Calculated properties

Within r2SCAN+U, Ti$_{11}$IrO$_{24}$ (titanium iridium oxide) (Pmmm) is found to have a density of 4.85 g/cm³ and an energy above competing phases of 27 meV/atom.
W$_{9}$Al intermetallic (P4/m) was studied in DFT (r2SCAN), where its density equals 17.69 g/cm³, its cohesive energy equals 7.49 eV/atom and its states at Fermi level equals 0.563 per eV per atom.
Within DFT (r2SCAN), MgZnO2 (I41/amd) is found to have a density of 5.31 g/cm³, an energy above competing phases of 46 meV/atom and a cohesive energy of 4.47 eV/atom.
Ba$_{5}$Bi$_{7}$O$_{18}$ (barium bismuth oxide) (P1) was studied in DFT (r2SCAN), where its density equals 7.98 g/cm³, its energy above competing phases equals 32 meV/atom and its cohesive energy equals 4.42 eV/atom.
Cu2BeSiTe4 (I-4) was studied in r2SCAN+rVV10, where its density equals 5.67 g/cm³, its energy above competing phases equals 6 meV/atom and its cohesive energy equals 3.57 eV/atom.
Within DFT (r2SCAN), Cu$_{18}$Au$_{6}$InTe (copper gold indium telluride) (Amm2) is found to have a density of 11.48 g/cm³, an energy above competing phases of 47 meV/atom, a cohesive energy of 3.69 eV/atom and a states at Fermi level of 0.29 per eV per atom.
Ni$_{2}$Cu$_{2}$Zn$_{3}$Sn intermetallic (I$\bar{4}$2d) was studied in hybrid DFT (HSE06), where its density equals 8.72 g/cm³ and its energy above competing phases equals 45 meV/atom.
Within DFT (r2SCAN), Au3GaAl8 (R3m) is found to have a density of 6.59 g/cm³, an energy above competing phases of 76 meV/atom, a cohesive energy of 3.78 eV/atom and a states at Fermi level of 0.24 per eV per atom.
Ta$_{2}$Os$_{5}$GeB$_{2}$ (P4/mbm) was studied in DFT (r2SCAN), where its density equals 17.99 g/cm³, its energy above competing phases equals -20 meV/atom, its cohesive energy equals 7.67 eV/atom and its states at Fermi level equals 0.32 per eV per atom.
Within r2SCAN+rVV10, K$_{2}$La$_{5}$In$_{2}$Te$_{6}$ (potassium lanthanum indium telluride) (R$\bar{3}$m) is found to have a density of 5.43 g/cm³, an energy above competing phases of 76 meV/atom, a cohesive energy of 4.38 eV/atom and a states at Fermi level of 0.38 per eV per atom.
Within DFT (r2SCAN), Sc$_{8}$B$_{8}$N$_{3}$Cl (R3m) is found to have a density of 3.87 g/cm³, an energy above competing phases of 43 meV/atom, a cohesive energy of 6.20 eV/atom and a states at Fermi level of 0.30 per eV per atom.
Within r2SCAN+rVV10, perovskite barium zirconium sulfide (Pnma) is found to have a density of 4.34 g/cm³, an energy above competing phases of -32 meV/atom and a cohesive energy of 5.65 eV/atom.
Zn$_{4}$GaAl$_{5}$S$_{12}$ (zinc gallium aluminum sulfide) (P3m1) was studied in hybrid DFT (HSE06), where its density equals 3.28 g/cm³ and its energy above competing phases equals 153 meV/atom.
Mg$_{2}$CoGe$_{6}$ (magnesium cobalt germanide) (Cmce) was studied in DFT (r2SCAN), where its density equals 5.58 g/cm³, its cohesive energy equals 3.49 eV/atom and its states at Fermi level equals 0.407 per eV per atom.
Ba$_{2}$PtI$_{2}$ (barium platinum iodide) (R$\bar{3}$m) was studied in optB86b-vdW, where its density equals 5.76 g/cm³ and its energy above competing phases equals 166 meV/atom.
Within DFT (r2SCAN), Cs$_{2}$LiWAsSe$_{3}$ (Cc) is found to have a density of 4.54 g/cm³ and a cohesive energy of 3.61 eV/atom.
Within r2SCAN+U, CsCoGeO$_{4}$ (Pna2$_{1}$) is found to have a density of 4.33 g/cm³ and an energy above competing phases of 46 meV/atom.
Within r2SCANh, PdZn$_{15}$Sn$_{16}$As$_{8}$P$_{24}$ (P1) is found to have a density of 4.83 g/cm³ and an energy above competing phases of 29 meV/atom.
Within DFT (r2SCAN), FeRuSi2 (Fm-3m) is found to have a density of 7.77 g/cm³, a cohesive energy of 5.47 eV/atom and a states at Fermi level of 0.083 per eV per atom.
Within DFT (r2SCAN), Ti$_{2}$OsIr$_{2}$Ge$_{2}$ (titanium osmium iridium germanide) (F$\bar{4}$3m) is found to have a density of 12.51 g/cm³, an energy above competing phases of -39 meV/atom and a cohesive energy of 6.35 eV/atom.
SrGe$_{4}$O$_{9}$ (P321) was studied in DFT (r2SCAN), where its density equals 4.85 g/cm³, its energy above competing phases equals -3 meV/atom and its cohesive energy equals 5.10 eV/atom.
La$_{3}$Pd$_{3}$Bi$_{4}$ intermetallic (I$\bar{4}$3d) was studied in r2SCAN+rVV10, where its density equals 9.94 g/cm³, its energy above competing phases equals 16 meV/atom, its cohesive energy equals 4.59 eV/atom and its states at Fermi level equals 0.70 per eV per atom.
Hf$_{12}$HgTl$_{2}$Pb$_{4}$B$_{6}$Bi$_{3}$ (P$\bar{6}$m2) was studied in r2SCAN+rVV10, where its density equals 12.32 g/cm³, its energy above competing phases equals 12 meV/atom, its cohesive energy equals 5.63 eV/atom and its states at Fermi level equals 0.33 per eV per atom.
Pb$_{2}$TaF$_{9}$ (lead tantalum fluoride) (P2$_{1}$3) was studied in r2SCAN+rVV10, where its density equals 5.63 g/cm³, its energy above competing phases equals 89 meV/atom and its cohesive energy equals 4.86 eV/atom.
Experimentally, Cu7S4 (anilite, Pnma) has a density of 5.68 g/cm³ (X-ray density). Cu$_{7}$S$_{4}$ (copper sulfide) (P$\bar{4}$3m) was studied in DFT (r2SCAN), where its density equals 5.86 g/cm³, its energy above competing phases equals 50 meV/atom, its cohesive energy equals 3.74 eV/atom and its states at Fermi level equals 0.40 per eV per atom.
Within DFT (r2SCAN), orthorhombic PbPd$_{2}$Sm (Pmma) is found to have a density of 10.71 g/cm³, an energy above competing phases of 19 meV/atom and a states at Fermi level of 0.41 per eV per atom.
Within r2SCAN+U+rVV10, Cs$_{2}$La$_{2}$Ti$_{3}$O$_{10}$ (cesium lanthanum titanium oxide) (C2/c) is found to have a density of 5.77 g/cm³ and an energy above competing phases of -22 meV/atom.
ScPt$_{4}$In intermetallic (Amm2) was studied in DFT (r2SCAN), where its density equals 15.85 g/cm³, its energy above competing phases equals 66 meV/atom, its cohesive energy equals 5.75 eV/atom and its states at Fermi level equals 0.40 per eV per atom.
Na$_{2}$PaBr$_{6}$ (sodium protactinium bromide) (Pnnm) was studied in r2SCAN+rVV10, where its density equals 4.35 g/cm³, its energy above competing phases equals 5 meV/atom and its cohesive energy equals 3.74 eV/atom.
Within r2SCAN+U, Ni$_{15}$VSi$_{8}$O$_{32}$ (Cm) is found to have a density of 5.25 g/cm³ and an energy above competing phases of 79 meV/atom.
When Ag (cubic close-packed, Fm-3m) is measured, the density is 10.5 g/cm³. When Ag (fcc, Fm-3m) is measured, the cohesive energy is 284.6 kJ/mol, or 2.95 eV per atom. Within r2SCAN+rVV10, Ag (P-31m) is found to have a density of 10.07 g/cm³, an energy above competing phases of 72 meV/atom, a cohesive energy of 3.10 eV/atom and a states at Fermi level of 0.25 per eV per atom.
La2UO6 (Fddd) was studied in DFT (r2SCAN), where its density equals 7.91 g/cm³, its energy above competing phases equals 11 meV/atom and its cohesive energy equals 7.04 eV/atom.